DFT results

A neutral palladium vacancy defect (site 3 of 4) in Ca$_2$Pd$_7$GaP$_3$ (space group I$\bar{4}$m2, No. 119) (26-atom cell) was studied in r2SCAN, where its maximum displacement of a host atom from its unrelaxed position equals 0.351 angstrom.

Within r2SCAN, a neutral titanium interstitial in Ti$_3$N (space group P6$_3$22, No. 182) (24-atom cell) is found to have a maximum displacement of a host atom from its unrelaxed position of 0.348 angstrom.

Within r2SCAN, a neutral He interstitial in AcZn2PN4 (space group I-42m) (32-atom cell) is found to have a maximum displacement of a host atom from its unrelaxed position of 0.211 angstrom.

Neutral carbon at an interstitial site in PtPd$_3$ (space group I4/mmm, No. 139) (32-atom cell) was studied in r2SCAN, where its maximum displacement of a host atom from its unrelaxed position equals 0.094 angstrom.

Neutral copper at an interstitial site in manganese disulfide (space group Pm, No. 6) (24-atom cell) was studied in rVV10 (remark: doubtful: the cells may differ in a second way, such as a distortion that only some of them made, so their differences needn't come from the stated change), where its maximum displacement of a host atom from its unrelaxed position equals 0.466 angstrom.

Within r2SCAN, a neutral palladium interstitial in HfPd$_5$Zn (space group P4/mmm, No. 123) (28-atom cell) is found to have a maximum displacement of a host atom from its unrelaxed position of 0.110 angstrom.

Within r2SCAN, neutral oxygen at an interstitial site in Pd$_3$In$_2$S$_2$ (space group R$\bar{3}$m, No. 166) (28-atom cell) is found to have a maximum displacement of a host atom from its unrelaxed position of 0.407 angstrom.

Neutral nitrogen at an interstitial site in CoAl$_2$ (space group P4/mmm, No. 123) (24-atom cell) was studied in r2SCAN, where its maximum displacement of a host atom from its unrelaxed position equals 0.123 angstrom.

Within r2SCAN, neutral hydrogen at an interstitial site in YRuP (space group P$\bar{6}$2m, No. 189) (27-atom cell) is found to have a maximum displacement of a host atom from its unrelaxed position of 0.211 angstrom.

Within r2SCAN, a neutral iron vacancy defect (site 2 of 4) in Ti$_3$Fe$_8$Pt (space group P3m1, No. 156) (36-atom cell) (remark: doubtful) is found to have a maximum displacement of a host atom from its unrelaxed position of 0.125 angstrom.

Within r2SCAN, a neutral platinum interstitial in TiPt$_3$Si$_6$ (space group P3m1, No. 156) (30-atom cell) is found to have a maximum displacement of a host atom from its unrelaxed position of 0.362 angstrom.

Within HSE06, a neutral O vacancy (site 5 of 5) in HfZrO4 (space group I41md) (48-atom cell) is found to have a maximum displacement of a host atom from its unrelaxed position of 0.141 angstrom.

Within PBEsol, a neutral gold interstitial in sodium aurate (space group P2$_1$/m, No. 11) (32-atom cell) is found to have a maximum displacement of a host atom from its unrelaxed position of 1.193 angstrom.

Within r2SCAN, a neutral N interstitial in ScInAl6N8 (space group C2/m) (32-atom cell) is found to have a maximum displacement of a host atom from its unrelaxed position of 0.650 angstrom.

A neutral selenium interstitial in MgZn$_5$Se$_2$Te$_4$ (space group P3m1, No. 156) (36-atom cell) was studied in r2SCAN, where its maximum displacement of a host atom from its unrelaxed position equals 0.806 angstrom.

Within r2SCAN, a neutral silicon-on-niobium antisite in NbSi$_4$C$_5$ (space group I$\bar{4}$m2, No. 119) (50-atom cell) (remark: doubtful: the cells may differ in a second way, such as a distortion that only some of them made, so their differences needn't come from the stated change) is found to have a maximum displacement of a host atom from its unrelaxed position of 0.143 angstrom.

A neutral oxygen interstitial in KH$_4$MnO$_2$Cl$_3$ (space group P$\bar{1}$, No. 2) (44-atom cell) was studied in r2SCAN, where its maximum displacement of a host atom from its unrelaxed position equals 0.595 angstrom.

Within r2SCAN, a neutral O interstitial in NbPt (space group P4/mmm) (32-atom cell) is found to have a maximum displacement of a host atom from its unrelaxed position of 0.220 angstrom.

Neutral hydrogen at an interstitial site in ordered InP$_{0.4}$As$_{0.2}$Sb$_{0.4}$ (space group Cm, No. 8) (30-atom cell) was studied in r2SCAN, where its maximum displacement of a host atom from its unrelaxed position equals 0.528 angstrom.

Within r2SCAN, a neutral C interstitial in BaAu3Si (space group I4mm) (25-atom cell) is found to have a maximum displacement of a host atom from its unrelaxed position of 0.357 angstrom.

Neutral hydrogen at an interstitial site in rock-salt lanthanum monosulfide (space group Fm$\bar{3}$m, No. 225) (32-atom cell) was studied in r2SCAN, where its maximum displacement of a host atom from its unrelaxed position equals 0.164 angstrom.

Within r2SCAN, a neutral platinum interstitial in Ba$_6$IrPtAu$_2$ (space group R3, No. 146) (30-atom cell) is found to have a maximum displacement of a host atom from its unrelaxed position of 0.221 angstrom.

Within r2SCAN, neutral nitrogen at an interstitial site in Ag$_5$Cu$_4$ (space group P$\bar{3}$m1, No. 164) (36-atom cell) is found to have a maximum displacement of a host atom from its unrelaxed position of 0.137 angstrom.

A neutral Ca interstitial in CaFe2Ni3 (space group P6/mmm) (36-atom cell) was studied in r2SCAN, where its maximum displacement of a host atom from its unrelaxed position equals 1.417 angstrom.

Neutral oxygen at an interstitial site in Sr$_2$Zn$_3$Ga$_4$Ge (space group P$\bar{4}$m2, No. 115) (30-atom cell) was studied in r2SCAN, where its maximum displacement of a host atom from its unrelaxed position equals 0.289 angstrom.

Within r2SCAN, a neutral Te interstitial in Ag2Te3Mo3O16 (space group C2) (24-atom cell) (remark: doubtful: the result may have an error that comes from the set-up or the analysis) is found to have a maximum displacement of a host atom from its unrelaxed position of 2.897 angstrom.

Within r2SCAN, a neutral silicon vacancy defect (site 4 of 4) in Sn$_2$Si$_4$C$_3$Ge$_3$ (space group P1, No. 1) (24-atom cell) is found to have a maximum displacement of a host atom from its unrelaxed position of 1.775 angstrom.

Within PBEsol, neutral lithium at an interstitial site in Ca$_3$STe$_2$ (space group P$\bar{3}$m1, No. 164) (24-atom cell) is found to have a maximum displacement of a host atom from its unrelaxed position of 0.211 angstrom.

Within PBEsol, neutral hydrogen at an interstitial site in U$_2$SbN$_2$ (space group I4/mmm, No. 139) (25-atom cell) is found to have a maximum displacement of a host atom from its unrelaxed position of 0.060 angstrom.

Within r2SCAN, a neutral Mg interstitial in Mg4As3 (space group I-43d) (56-atom cell) is found to have a maximum displacement of a host atom from its unrelaxed position of 0.774 angstrom.

Neutral hydrogen at an interstitial site in RbMgBiCl$_6$ (space group P312, No. 149) (27-atom cell) was studied in r2SCAN, where its maximum displacement of a host atom from its unrelaxed position equals 0.876 angstrom.

A neutral zinc interstitial in Ba$_3$ZnO$_4$ (space group R$\bar{3}$c, No. 167) (32-atom cell) was studied in r2SCAN, where its maximum displacement of a host atom from its unrelaxed position equals 0.450 angstrom.